Relaxed structures from a DFT study of a Ga vacancy near the interface of HfO2 on GaN(0001)

They can include metastable forms and reference structures, such as a clean host or a free molecule. Learned potentials proposed many of the starting structures, and made any amorphous part.

A periodic cell (Ga74H4Hf36N75O73, charge -3), relaxed in r2SCAN:
262
Lattice="11.4785 0 0 -0.4415 11.47 0 0.3635 -0.1144 23.3649" pbc="T T T"
N 8.938 2.601 0.046
N 6.714 0.428 0.073
N 5.78 3.378 0.054
N 2.573 3.978 0.069
N 10.948 4.723 0.064
N 4.868 6.377 0.078
N 1.807 7.028 0.129
N 10.216 7.866 0.065
N 1 10.277 0.059
N 0.574 1.612 0.153
N 6.989 8.638 0.209
N 4.147 9.359 0.172
N 7.991 5.641 0.266
N 9.331 10.926 0.329
N 3.667 0.991 0.366
Ga 4.363 4.574 0.729
Ga 8.484 0.845 0.785
Ga 10.723 2.932 0.819
Ga 7.548 3.791 0.78
Ga 1.246 5.266 0.844
Ga 9.83 6.105 0.821
Ga 0.53 8.439 0.76
Ga 8.812 9.074 0.763
Ga 2.788 10.601 0.773
Ga 5.391 1.63 0.878
Ga 2.243 2.218 0.916
Ga 5.822 10.081 0.863
Ga 6.609 6.86 0.967
Ga 3.493 7.592 0.982
Ga -0.323 11.392 0.995
N 0.366 8.549 2.609
N 8.467 0.766 2.748
N 4.451 4.571 2.71
N 1.316 5.154 2.686
N 8.843 9.137 2.74
N 5.384 1.549 2.807
N 2.288 2.243 2.839
N 10.641 3.006 2.778
N 7.572 3.813 2.75
N 9.779 6.101 2.765
N 3.73 7.669 2.794
N 5.825 10.007 2.801
N 2.733 10.671 2.752
N 0.068 -0.003 2.885
N 6.688 6.836 2.86
Ga 6.717 0.279 3.428
Ga 3.607 0.966 3.405
Ga 0.502 1.785 3.45
Ga 8.899 2.534 3.406
Ga 5.789 3.348 3.394
Ga 2.668 4.106 3.384
Ga 11.126 4.833 3.397
Ga 8.041 5.592 3.424
Ga 4.852 6.357 3.426
Ga 10.276 7.9 3.358
Ga 7.104 8.663 3.407
Ga 4.037 9.387 3.402
Ga 0.979 10.1 3.404
Ga 9.324 10.907 3.394
N 6.707 0.246 5.379
N 3.606 0.988 5.367
N 0.496 1.774 5.405
N 8.898 2.528 5.381
N 5.808 3.313 5.357
N 2.712 4.061 5.363
N 11.088 4.817 5.38
N 8.022 5.592 5.388
N 4.925 6.35 5.387
N 10.21 7.89 5.352
N 7.125 8.652 5.378
N 4.054 9.418 5.375
N 0.95 10.172 5.379
N 9.325 10.93 5.366
N 1.819 7.118 5.62
Ga 11.542 -0.03 5.979
Ga 8.468 0.738 6.009
Ga 5.372 1.514 5.965
Ga 2.279 2.278 5.967
Ga 10.663 3.057 6.025
Ga 7.577 3.81 5.993
Ga 4.466 4.583 5.984
Ga 1.387 5.364 5.968
Ga 9.797 6.114 6.001
Ga 6.679 6.869 6
Ga 3.558 7.623 5.961
Ga 0.514 8.366 5.982
Ga 8.897 9.146 6.006
Ga 5.802 9.922 5.998
Ga 2.717 10.664 5.988
N 5.385 1.496 7.918
N 2.281 2.263 7.931
N 4.49 4.57 7.944
N 11.531 -0.008 7.954
N 8.466 0.725 7.976
N 10.662 3.047 8.018
N 7.586 3.8 7.958
N 1.371 5.298 8.011
N 9.777 6.104 7.987
N 6.686 6.873 7.981
N 3.616 7.637 7.995
N 0.455 8.408 8.01
N 8.885 9.16 7.986
N 5.807 9.92 7.962
N 2.715 10.675 7.953
Ga 3.616 0.995 8.529
Ga 5.805 3.278 8.532
Ga 2.725 4.045 8.543
Ga 1.818 7.122 8.506
Ga 6.692 0.219 8.587
Ga 0.531 1.755 8.587
Ga 8.891 2.504 8.584
Ga 11.095 4.848 8.642
Ga 8.009 5.597 8.587
Ga 4.909 6.359 8.594
Ga 7.124 8.665 8.632
Ga 4.046 9.408 8.595
Ga 0.933 10.183 8.561
Ga 9.353 10.927 8.635
Ga 10.191 7.887 8.651
N 6.698 0.204 10.545
N 3.642 1.005 10.462
N 5.817 3.252 10.467
N 2.771 4.029 10.492
N 0.933 10.201 10.51
N 0.562 1.765 10.58
N 8.89 2.478 10.567
N 7.978 5.583 10.552
N 4.884 6.35 10.577
N 1.796 7.117 10.575
N 10.172 7.876 10.63
N 7.113 8.681 10.6
N 4.032 9.423 10.566
N 9.372 10.934 10.615
N 11.094 4.858 10.678
Ga 2.37 2.264 11.125
Ga 10.67 3.029 11.081
Ga 7.549 3.779 11.064
Ga 4.528 4.527 11.123
Ga 1.472 5.285 11.111
Ga 6.666 6.895 11.146
Ga 0.471 8.439 11.101
Ga 2.703 10.717 11.085
Ga 8.439 0.668 11.184
Ga 5.39 1.492 11.162
Ga 3.556 7.654 11.169
Ga 11.577 -0.025 11.254
Ga 9.695 6.118 11.325
Ga 5.767 9.942 11.28
Ga 8.874 9.159 11.359
O 10.585 2.792 12.936
O 7.522 3.666 12.94
O 2.083 5.255 12.935
H 8.841 9.256 12.911
O 2.503 11.02 12.874
O 5.347 1.291 12.967
O 2.515 2.37 13.023
O 4.826 4.224 12.952
O 6.422 6.908 12.996
O 0.622 8.62 12.992
O 0.326 0.071 13.129
O 8.294 0.602 13.119
O 9.227 6.218 13.109
O 3.389 7.866 13.073
O 5.638 9.931 13.147
Hf 8.815 2.454 13.932
Hf 1.536 7.031 13.869
Hf 0.694 1.923 13.979
Hf 6.461 5.111 14.089
Hf 3.908 0.833 14.175
Hf 5.133 8.042 14.178
Hf 3.359 4.337 14.337
Hf 1.23 10.18 14.337
O 4.721 6.04 14.614
O 11.444 5.969 14.677
Hf 6.882 11.069 14.668
Hf 9.445 6.16 15.044
O 6.819 8.986 14.987
O 8.972 4.087 15.09
O 1.858 0.801 15.16
O 1.502 3.417 15.161
O 3.076 10.454 15.178
O 10.462 1.808 15.355
O 2.427 5.898 15.406
O 5.558 0.402 15.546
O 3.967 2.537 15.471
O 1.483 8.264 15.459
O 7.756 1.695 15.55
O 7.449 6.314 15.599
O 6.043 4.088 15.764
O 11.325 10.129 15.794
O 8.55 10.697 15.873
O 4.302 8.387 16.104
Hf 0.709 4.92 16.328
O 9.688 7.911 16.26
Hf 10.728 0.158 16.669
Hf 5.993 2.23 16.711
Hf 7.823 8.82 16.676
Hf 9.379 3.12 16.948
O 10.045 5.217 16.893
Hf 4.189 10.396 16.864
Hf 2.982 7.129 16.972
Hf 2.483 2.214 17.07
O 6.235 10.191 17.116
Hf 0.009 8.579 17.211
O 4.651 5.837 17.279
O 2.429 4.358 17.373
Hf 6.661 5.463 17.431
O 11.47 3.436 17.471
O 0.749 6.588 17.479
O 0.867 1.086 17.578
O 7.536 3.469 17.605
O 3.57 0.537 17.7
O 2.055 8.919 17.847
O 6.824 7.521 17.913
O 9.792 1.401 18.039
O 4.438 2.858 18.107
O 10.601 10.195 18.186
O 6.127 0.933 18.346
O 8.164 9.575 18.673
Hf 3.818 4.764 18.819
O 8.431 5.894 18.789
O 4.425 9.823 18.84
Hf 10.391 5.716 18.874
O 3.083 6.746 19.01
O 10.586 7.718 19.095
Hf 11.54 2.237 19.177
Hf 6.36 10.583 19.176
O 2.14 2.66 19.278
O 5.864 4.896 19.267
O 10.107 3.753 19.53
Hf 4.318 1.203 19.627
Hf 2.848 8.901 19.715
Hf 7.8 7.616 19.76
Hf 9.634 10.478 19.947
O 11.379 0.564 20.314
O 8.347 0.171 20.437
O 2.335 10.695 20.357
O 6.39 8.953 20.489
O 5.697 0.091 20.735
O 5.551 2.533 20.684
O 1.43 5.099 20.689
O 1.369 7.874 20.856
O 3.924 4.696 20.962
O 10.09 5.911 21.022
O 9.037 8.714 20.954
O 3.998 7.879 21.092
O 11.658 2.863 21.239
O 7.935 3.446 21.237
Hf 6.135 4.444 21.206
O 6.877 6.466 21.19
O 11.148 9.872 21.24
O 2.962 1.495 21.31
Hf 10.857 7.849 21.328
Hf 7.089 1.365 21.509
Hf 2.131 3.345 21.483
Hf 2.645 6.434 21.503
Hf 1.451 -0.063 21.631
Hf 9.998 3.93 21.644
Hf 5.717 8.045 22.151
H 8.252 5.765 22.642
H 3.991 0.976 22.714
H 9.798 10.804 22.683

A periodic cell (Ga74H4Hf36N75O73, charge -2, net moment 1 μB), relaxed in r2SCAN:
262
Lattice="11.4785 0 0 -0.4415 11.47 0 0.3635 -0.1144 23.3649" pbc="T T T"
N 6.717 0.424 0.075
N 8.939 2.595 0.053
N 5.779 3.374 0.061
N 2.572 3.974 0.066
N 10.951 4.719 0.08
N 4.877 6.373 0.074
N 1.821 7.024 0.126
N 10.236 7.865 0.071
N 1.001 10.262 0.082
N 0.572 1.597 0.162
N 6.996 8.632 0.209
N 4.159 9.357 0.17
N 7.997 5.638 0.267
N 9.332 10.92 0.329
N 3.667 0.984 0.363
Ga 4.363 4.57 0.724
Ga 0.559 8.422 0.662
Ga 8.814 9.069 0.739
Ga 8.483 0.842 0.784
Ga 10.724 2.921 0.816
Ga 7.546 3.786 0.779
Ga 1.248 5.254 0.83
Ga 9.833 6.099 0.82
Ga 2.802 10.597 0.768
Ga 5.392 1.627 0.876
Ga 2.245 2.215 0.907
Ga 5.831 10.078 0.853
Ga 6.61 6.854 0.96
Ga 3.523 7.596 0.958
Ga -0.328 11.39 0.986
N 0.348 8.557 2.599
N 8.474 0.756 2.749
N 4.445 4.574 2.708
N 1.304 5.177 2.683
N 8.881 9.125 2.732
N 5.387 1.545 2.805
N 2.284 2.246 2.834
N 10.648 2.982 2.778
N 7.572 3.805 2.75
N 9.775 6.085 2.769
N 3.701 7.678 2.784
N 5.845 9.999 2.796
N 2.746 10.671 2.754
N 6.679 6.837 2.857
N -0.363 11.418 2.882
Ga 6.72 0.277 3.43
Ga 3.614 0.979 3.408
Ga 8.898 2.528 3.411
Ga 5.784 3.348 3.393
Ga 2.662 4.116 3.384
Ga 11.121 4.809 3.402
Ga 8.024 5.58 3.428
Ga 4.836 6.362 3.425
Ga 10.223 7.855 3.402
Ga 7.115 8.655 3.406
Ga 4.058 9.388 3.404
Ga 1.02 10.142 3.444
Ga 9.319 10.904 3.408
Ga 0.51 1.766 3.452
N 6.708 0.243 5.378
N 3.605 0.989 5.365
N 0.497 1.764 5.401
N 8.898 2.524 5.38
N 5.804 3.313 5.354
N 2.706 4.064 5.359
N 11.086 4.811 5.378
N 8.018 5.591 5.387
N 4.917 6.354 5.382
N 10.211 7.884 5.362
N 7.131 8.649 5.372
N 4.057 9.417 5.373
N 0.955 10.166 5.388
N 9.327 10.925 5.369
N 1.81 7.124 5.562
Ga 8.466 0.737 6.015
Ga 5.372 1.515 5.968
Ga 2.279 2.28 5.97
Ga 10.663 3.05 6.028
Ga 7.574 3.806 5.995
Ga 4.463 4.583 5.983
Ga 1.385 5.372 5.969
Ga 9.791 6.101 6.012
Ga 6.672 6.867 6.001
Ga 3.548 7.623 5.964
Ga 0.517 8.361 6.009
Ga 8.893 9.145 6.02
Ga 5.805 9.92 6.001
Ga 2.728 10.667 5.999
Ga 11.099 11.438 5.993
N 5.385 1.495 7.916
N 2.279 2.265 7.929
N 4.488 4.571 7.94
N 11.532 -0.011 7.957
N 8.467 0.723 7.976
N 10.664 3.045 8.015
N 7.584 3.798 7.956
N 1.371 5.307 8.004
N 9.775 6.103 7.988
N 6.682 6.874 7.977
N 3.605 7.636 7.989
N 0.458 8.404 8.014
N 8.886 9.158 7.989
N 5.807 9.918 7.96
N 2.715 10.676 7.956
Ga 3.616 0.999 8.534
Ga 5.803 3.278 8.532
Ga 2.723 4.048 8.543
Ga 1.818 7.121 8.537
Ga 6.69 0.218 8.588
Ga 0.532 1.754 8.593
Ga 8.891 2.504 8.585
Ga 11.097 4.846 8.642
Ga 8.004 5.596 8.586
Ga 4.905 6.359 8.593
Ga 7.122 8.662 8.636
Ga 4.046 9.406 8.597
Ga 0.935 10.184 8.57
Ga 9.353 10.927 8.641
Ga 10.19 7.884 8.658
N 6.698 0.204 10.543
N 3.641 1.007 10.465
N 5.814 3.253 10.465
N 2.768 4.031 10.491
N 7.976 5.585 10.547
N 0.933 10.202 10.513
N 0.562 1.765 10.58
N 8.89 2.48 10.566
N 4.881 6.352 10.575
N 1.795 7.117 10.584
N 10.173 7.878 10.63
N 7.112 8.68 10.6
N 4.031 9.422 10.565
N 9.373 10.933 10.616
N 11.095 4.857 10.673
Ga 2.37 2.267 11.128
Ga 10.67 3.03 11.08
Ga 7.546 3.781 11.059
Ga 4.527 4.528 11.123
Ga 1.469 5.284 11.12
Ga 6.664 6.894 11.148
Ga 0.468 8.443 11.11
Ga 2.705 10.718 11.087
Ga 8.438 0.668 11.18
Ga 5.391 1.493 11.162
Ga 3.558 7.655 11.176
Ga 11.576 -0.023 11.259
Ga 9.694 6.117 11.318
Ga 5.767 9.942 11.279
Ga 8.873 9.159 11.361
O 10.589 2.796 12.936
O 7.515 3.668 12.932
O 2.076 5.258 12.942
H 8.84 9.256 12.912
O 2.502 11.025 12.874
O 5.356 1.289 12.968
O 2.513 2.379 13.026
O 4.821 4.224 12.952
O 6.416 6.906 12.996
O 0.621 8.627 12.997
O 0.326 0.075 13.134
O 8.298 0.605 13.112
O 9.225 6.224 13.097
O 3.387 7.869 13.077
O 5.637 9.932 13.143
Hf 8.813 2.461 13.919
Hf 1.535 7.038 13.874
Hf 0.696 1.927 13.983
Hf 6.458 5.109 14.09
Hf 3.913 0.832 14.173
Hf 5.134 8.042 14.181
Hf 3.357 4.342 14.338
Hf 1.231 10.187 14.34
O 4.715 6.038 14.616
O 11.439 5.977 14.675
Hf 6.882 11.076 14.653
Hf 9.437 6.175 15.032
O 6.816 8.996 14.985
O 8.959 4.097 15.074
O 1.868 0.805 15.161
O 1.495 3.413 15.18
O 3.081 10.453 15.176
O 10.461 1.824 15.363
O 2.422 5.907 15.412
O 5.563 0.398 15.548
O 7.756 1.702 15.539
O 3.975 2.537 15.466
O 1.471 8.27 15.467
O 7.442 6.323 15.594
O 6.042 4.094 15.771
O 11.327 10.144 15.8
O 8.549 10.71 15.872
O 4.299 8.386 16.112
O 9.69 7.927 16.248
Hf 0.702 4.934 16.323
Hf 10.721 0.168 16.672
Hf 6.002 2.23 16.707
Hf 7.825 8.83 16.671
Hf 9.373 3.127 16.927
O 10.016 5.238 16.875
Hf 4.193 10.396 16.863
Hf 2.981 7.13 16.982
Hf 2.502 2.217 17.059
O 6.237 10.184 17.127
Hf 0.003 8.584 17.201
O 4.654 5.849 17.29
O 2.43 4.358 17.365
Hf 6.671 5.464 17.429
O 11.431 3.51 17.529
O 0.736 6.59 17.492
O 0.857 1.139 17.564
O 7.537 3.462 17.601
O 3.563 0.531 17.705
O 6.851 7.519 17.916
O 2.054 8.914 17.853
O 9.795 1.415 18.042
O 4.436 2.85 18.104
O 10.619 10.201 18.192
O 6.126 0.931 18.347
O 8.182 9.58 18.671
Hf 3.824 4.755 18.808
O 8.429 5.86 18.794
O 4.426 9.831 18.845
Hf 10.396 5.676 18.864
O 3.074 6.737 19.03
O 10.528 7.694 19.102
Hf 11.536 2.252 19.183
Hf 6.371 10.579 19.174
O 2.137 2.691 19.291
O 5.866 4.882 19.262
Hf 4.326 1.187 19.625
O 10.09 3.743 19.577
Hf 7.846 7.606 19.744
Hf 2.851 8.912 19.713
Hf 9.639 10.485 19.951
O 11.395 0.567 20.312
O 8.355 0.177 20.438
O 2.338 10.701 20.361
O 6.411 8.941 20.471
O 5.704 0.084 20.739
O 5.546 2.529 20.688
O 1.392 5.114 20.701
O 1.361 7.887 20.854
O 3.909 4.703 20.952
O 10.069 5.912 21.035
O 9.037 8.734 20.974
O 4 7.892 21.097
O 7.929 3.444 21.25
Hf 6.14 4.441 21.195
O 6.888 6.466 21.18
O 11.155 9.872 21.244
O 2.957 1.493 21.313
O 11.665 2.86 21.257
Hf 10.847 7.841 21.299
Hf 7.09 1.363 21.508
Hf 2.134 3.35 21.456
Hf 2.642 6.434 21.468
Hf 1.448 -0.054 21.622
Hf 9.993 3.931 21.655
Hf 5.737 8.038 22.118
H 8.256 5.761 22.642
H 3.99 0.971 22.711
H 9.8 10.802 22.682

A periodic cell (Ga74H4Hf36N75O73, charge -1), relaxed in r2SCAN:
262
Lattice="11.4785 0 0 -0.4415 11.47 0 0.3635 -0.1144 23.3649" pbc="T T T"
N 10.216 7.879 0.048
N 6.712 0.431 0.07
N 8.941 2.607 0.082
N 5.771 3.396 0.075
N 2.555 3.986 0.065
N 10.939 4.729 0.113
N 4.836 6.387 0.088
N 1.777 7.07 0.191
N 6.96 8.622 0.19
N 4.148 9.364 0.166
N 0.53 1.591 0.318
N 7.986 5.649 0.276
N 9.293 10.903 0.265
N 3.67 1.01 0.374
Ga 0.509 8.507 0.623
Ga 4.352 4.581 0.721
Ga 8.768 9.056 0.705
Ga 2.807 10.617 0.729
Ga 8.486 0.843 0.762
Ga 10.71 2.937 0.845
Ga 7.541 3.797 0.783
Ga 1.23 5.262 0.844
Ga 9.823 6.123 0.809
Ga 5.82 10.082 0.837
Ga 5.401 1.646 0.872
Ga 2.239 2.224 0.903
Ga -0.347 11.321 0.892
Ga 6.582 6.851 0.957
Ga 3.508 7.623 0.981
N 0.063 9.036 2.536
N 8.524 0.741 2.737
N 4.454 4.579 2.71
N 1.308 5.158 2.698
N 8.734 9.068 2.7
N 11.074 10.617 2.657
N 2.811 10.695 2.734
N 5.423 1.561 2.806
N 2.333 2.251 2.84
N 10.638 3.005 2.808
N 7.596 3.812 2.758
N 9.792 6.142 2.768
N 3.682 7.692 2.811
N 5.84 10.015 2.784
N 6.649 6.81 2.854
Ga 6.744 0.277 3.425
Ga 3.668 0.99 3.421
Ga 8.895 2.517 3.429
Ga 5.804 3.365 3.397
Ga 2.701 4.166 3.404
Ga 11.12 4.892 3.429
Ga 8.029 5.597 3.428
Ga 4.823 6.367 3.433
Ga 10.144 7.94 3.389
Ga 7.04 8.626 3.411
Ga 4.101 9.394 3.408
Ga 9.253 10.788 3.379
Ga 0.609 2.084 3.529
Ga 1.245 10.092 3.568
N 10.216 7.906 5.349
N 9.344 10.924 5.334
N 6.726 0.245 5.372
N 3.63 0.995 5.373
N 0.515 1.772 5.392
N 8.905 2.526 5.388
N 5.816 3.323 5.356
N 2.714 4.069 5.37
N 11.092 4.825 5.39
N 8.026 5.602 5.384
N 4.916 6.36 5.388
N 7.126 8.65 5.375
N 4.068 9.428 5.378
N 0.998 10.176 5.439
N 1.813 7.135 5.535
Ga 8.482 0.735 6.013
Ga 5.402 1.524 5.975
Ga 2.318 2.285 5.998
Ga 10.654 3.068 6.048
Ga 7.583 3.818 6
Ga 4.477 4.591 5.995
Ga 1.396 5.387 5.986
Ga 9.793 6.121 6.015
Ga 6.672 6.87 6.01
Ga 3.549 7.631 5.971
Ga 0.519 8.354 6.027
Ga 8.889 9.149 6.024
Ga 5.816 9.926 6.013
Ga 11.104 11.434 5.98
Ga 2.775 10.685 6.051
N 11.541 -0.004 7.938
N 5.399 1.5 7.918
N 2.29 2.268 7.936
N 4.497 4.575 7.944
N 8.48 0.724 7.969
N 10.676 3.049 8.014
N 7.596 3.803 7.954
N 1.38 5.316 8.004
N 9.783 6.112 7.984
N 6.688 6.878 7.979
N 3.609 7.642 7.989
N 0.466 8.409 8.015
N 8.892 9.165 7.984
N 5.815 9.923 7.966
N 2.733 10.686 7.984
Ga 5.815 3.284 8.537
Ga 6.703 0.221 8.595
Ga 3.635 1.01 8.554
Ga 0.541 1.756 8.6
Ga 8.898 2.505 8.588
Ga 2.732 4.056 8.55
Ga 11.104 4.855 8.645
Ga 8.011 5.602 8.588
Ga 4.911 6.365 8.598
Ga 1.827 7.128 8.556
Ga 7.13 8.666 8.643
Ga 4.06 9.405 8.614
Ga 0.943 10.191 8.572
Ga 9.363 10.931 8.643
Ga 10.196 7.892 8.662
N 6.706 0.207 10.543
N 3.652 1.015 10.476
N 5.823 3.256 10.463
N 2.774 4.034 10.491
N 7.983 5.587 10.541
N 0.939 10.207 10.51
N 0.57 1.766 10.578
N 8.898 2.48 10.561
N 4.887 6.355 10.574
N 1.8 7.121 10.585
N 10.18 7.882 10.625
N 7.121 8.683 10.601
N 4.039 9.423 10.572
N 9.383 10.935 10.611
N 11.101 4.859 10.665
Ga 2.376 2.272 11.136
Ga 10.677 3.031 11.082
Ga 7.555 3.784 11.055
Ga 4.534 4.531 11.121
Ga 1.473 5.285 11.117
Ga 6.672 6.895 11.149
Ga 0.473 8.448 11.11
Ga 2.713 10.722 11.087
Ga 8.447 0.668 11.18
Ga 5.404 1.499 11.17
Ga 3.565 7.655 11.184
Ga 11.583 -0.021 11.263
Ga 9.701 6.12 11.311
Ga 5.776 9.945 11.284
Ga 8.881 9.162 11.364
O 10.594 2.793 12.933
O 7.515 3.663 12.923
O 4.821 4.215 12.945
O 2.07 5.251 12.935
H 8.853 9.263 12.914
O 2.5 11.033 12.869
O 5.368 1.288 12.972
O 2.511 2.39 13.031
O 6.42 6.897 12.992
O 0.622 8.626 12.992
O 0.327 0.074 13.135
O 8.305 0.599 13.108
O 9.23 6.229 13.083
O 3.388 7.863 13.078
O 5.637 9.931 13.144
Hf 8.813 2.459 13.909
Hf 1.53 7.031 13.866
Hf 0.696 1.922 13.988
Hf 6.454 5.099 14.086
Hf 3.921 0.824 14.171
Hf 5.139 8.035 14.176
Hf 3.351 4.332 14.325
Hf 1.236 10.183 14.336
O 4.71 6.027 14.608
O 11.435 5.97 14.669
Hf 6.886 11.071 14.651
Hf 9.431 6.179 15.019
O 6.825 8.991 14.975
O 8.952 4.096 15.059
O 1.879 0.8 15.158
O 1.488 3.397 15.203
O 3.09 10.442 15.164
O 10.464 1.829 15.363
O 2.416 5.89 15.402
O 5.567 0.393 15.547
O 7.762 1.699 15.535
O 3.981 2.535 15.455
O 1.474 8.264 15.455
O 7.435 6.321 15.583
O 6.049 4.083 15.769
O -0.14 10.147 15.8
O 8.555 10.708 15.873
O 4.308 8.378 16.099
O 9.692 7.93 16.23
Hf 0.693 4.935 16.321
Hf 10.719 0.165 16.669
Hf 6.001 2.219 16.704
Hf 7.828 8.819 16.662
Hf 9.363 3.119 16.907
O 9.986 5.25 16.858
Hf 4.193 10.385 16.854
Hf 2.518 2.215 17.039
Hf 2.983 7.124 16.957
O 6.241 10.177 17.115
Hf 0.004 8.572 17.185
O 4.658 5.838 17.277
O 2.417 4.343 17.373
Hf 6.675 5.449 17.417
O 0.747 6.59 17.469
O 0.848 1.185 17.554
O 7.538 3.441 17.599
O 11.383 3.579 17.599
O 3.557 0.517 17.691
O 2.055 8.907 17.829
O 6.863 7.498 17.909
O 9.798 1.418 18.036
O 4.43 2.839 18.095
O 10.621 10.191 18.184
O 6.106 0.911 18.352
O 8.179 9.558 18.664
Hf 3.826 4.76 18.796
O 8.418 5.818 18.807
O 4.431 9.788 18.827
Hf 10.381 5.616 18.859
O 3.073 6.739 19.002
O 10.529 7.643 19.092
Hf 11.533 2.249 19.195
O 5.868 4.858 19.249
Hf 6.362 10.552 19.163
O 2.15 2.686 19.315
Hf 4.307 1.159 19.611
O 10.081 3.706 19.639
Hf 7.842 7.578 19.741
Hf 2.851 8.87 19.684
Hf 9.629 10.466 19.933
O 11.366 0.564 20.31
O 2.345 10.71 20.259
O 8.338 0.152 20.426
O 6.406 8.915 20.459
O 5.684 0.054 20.729
O 5.517 2.507 20.696
O 1.38 5.135 20.745
O 3.906 4.716 20.945
O 1.374 7.879 20.87
O 10.05 5.887 21.046
O 9.034 8.716 20.962
O 3.986 7.871 21.096
Hf 6.143 4.413 21.174
O 6.873 6.446 21.187
O 11.17 9.838 21.175
O 2.933 1.461 21.344
O 0.218 2.845 21.305
O 7.919 3.405 21.262
Hf 10.843 7.809 21.261
Hf 2.162 3.36 21.419
Hf 1.469 -0.091 21.535
Hf 7.071 1.332 21.484
Hf 2.634 6.439 21.533
Hf 9.997 3.912 21.682
Hf 5.725 8.023 22.105
H 8.248 5.765 22.648
H 9.707 10.788 22.615
H 3.984 1.002 22.721
N 1.398 10.169 23.339
